Computed values

We ran HSE06 on the (11-20) surface plane of HfZrCu6 in No. 148 (3.7 Å thin film) (remark: doubtful: it includes the strain energy of another functional's geometry) and found that its surface energy is 1.8 J/m2.
We ran MACE-MPA-0 (machine-learned potential) on CoNi3Al3 in Imm2 and found that its volume is 12 Å³/atom.
We ran PET-OMat-S (machine-learned potential) on the (100) surface plane of Au2Cu2Sn in No. 127 (3.5 Å thin film) and found that its surface energy is 0.9 J/m2.
We ran PET-OMat-S (machine-learned potential) on TiNbMnRu in P4mm and found that its bulk modulus is 203 GPa.
We ran PBEsol on Ag substituting for Cd in a sheet of CdI2 (1 in 16) and found that its net spin moment of the cell is 1 μB and its largest spin moment on one atom is 0.177 μB.
When Te at the Sb position (Te(Sb)) in CsSnSb in No. 156 (1 of 9 replaced) is calculated with PBEsol (remark: doubtful), the net spin moment of the cell is 0.211 μB and the largest spin moment on one atom is 0.015 μB.
We ran MACE-MPA-0 (machine-learned potential) on Sc substituting for Y in Y2Co3Ge in R-3m (1 in 8) and found that its substitution energy is -0.4 eV.
When Ca2LaAgF8 in I4/mmm is calculated with SG4, the theoretical widest gap near the Fermi level is 3.511 eV and the theoretical gap between filled and empty levels is 3.511 eV.